Cr1 K1 P2 S7 (C2), S_i (q = 0) center, 33-atom cell, chemical potentials of the pure elements / SevenNet-l3i5 (machine-learned potential) / formation enthalpy: 0.63 eV
ordered In0.5Ga0.5As (P3m1), Ga_In (q = 0) center, 36-atom cell, chemical potentials of the pure elements / LDA (remark: doubtful: it includes the strain energy of another functional's geometry) / formation enthalpy: -0.18 eV
HfTi2N3 (P-3m1), neutral N vacancy (next to 3 Hf and 3 Ti), 24-atom cell, from the pure elements / PET-OMat-S (machine-learned potential) / formation enthalpy: 3.17 eV
Ag5Pb2O6 (P-31m), neutral Pb-on-Ag antisite (3-fold site), 26-atom cell, from the pure elements / PBEsol / formation enthalpy: -0.67 eV
Al3 N8 V3 (P-6), Va_N (q = 0) center (next to 3 Al), 28-atom cell, chemical potentials of the pure elements / PBEsol (remark: doubtful) / formation enthalpy: 2.39 eV
Hf2 S7 Se1 Sn2 (Cm), Sn_Hf (q = 0) center, 24-atom cell, chemical potentials of the pure elements / MACE-MPA-0 (machine-learned potential) / formation enthalpy: 3.37 eV
Al6 Nb1 Ti1 (C2/m), Va_Al (q = 0) center (next to 8 Al, 1 Nb and 3 Ti), 24-atom cell, chemical potentials of the pure elements / PET-OMAD-S (machine-learned potential) / formation enthalpy: 2.35 eV
Cu1 Mg1 P1 (Pnma), Va_Cu (q = 0) center, 24-atom cell, chemical potentials of the pure elements / r2SCAN / formation enthalpy: 0.34 eV
Cd5 S1 Se6 Zn2 (R3m), Va_Cd (q = 0) center (site 5 of 5), 42-atom cell, chemical potentials of the pure elements / r2SCAN / formation enthalpy: 3.71 eV
Ge4 N8 Si1 Sn1 (C2/m), Va_N (q = 0) center (next to 3 Ge and 1 Si), 28-atom cell, chemical potentials of the pure elements / r2SCAN / formation enthalpy: 3.03 eV
Ga2Al3Sb5 (Imm2), neutral Sb vacancy (next to 1 Al and 3 Ga), 30-atom cell, from the pure elements / PBEsol / formation enthalpy: 2.94 eV
C1 Si7 (P-43m), Va_Si (q = 0) center (next to 1 C), 32-atom supercell, Si-rich conditions / PBE / formation enthalpy: 2.16 eV
ordered Ga0.5Al1.5O3 (R3), Va_O (q = 0) center (site 1 of 2), 40-atom cell, chemical potentials of the pure elements / PBEsol / formation enthalpy: 5.57 eV
cubic Laves phase NaPt2, Va_Na (q = 0) center, 24-atom supercell, Pt-rich conditions / PBE / formation enthalpy: 1.24 eV
Cd3 Mg1 S2 Se2 (Cmm2), Va_Cd (q = 0) center (site 2 of 2), 32-atom cell, chemical potentials of the pure elements / r2SCAN / formation enthalpy: 4.31 eV
Pt1 Zn2 (Fm-3m), Va_Pt (q = 0) center, 24-atom supercell, Zn-rich conditions / PBE (remark: doubtful) / formation enthalpy: 0.73 eV